DFT results

Formula; Space group; Case; Functional; Result
Sc2Pd5Bi3; C2/m, No. 12; -; r²SCAN+rVV10; atomic volume 19.8 Å3/atom
GdAlO2; P-3, No. 147; -; DFT (r2SCAN); "ρ 7.09 g/cm^3; energy relative to the most stable decomposition products 90 meV per atom; atomization energy per atom 6.33 eV atom⁻¹; total density of states (TDOS) at EF 0.05 per eV per atom"
Al2VSe4; P-3m1; double counting: following, bands: r2scan, kelvin: 600; r²SCAN+DMFT at 600 K; DMFT fractional weight of one magnetic ion species in the states at the poorer gap edge 21 %
Ba4ZnScRuMoO12; Pmmn, No. 59; -; r²SCAN+U+rVV10; "spin-spiral energy gain over the lowest collinear state 1.0 meV per magnetic atom; turn angle per unit length of the magnetic spiral 148 ° per nm; modulation period of the spiral spin structure 24 angstrom; canting angle from collinear alignment of the spin spiral's closest spins that rotate relative to each other 85 °"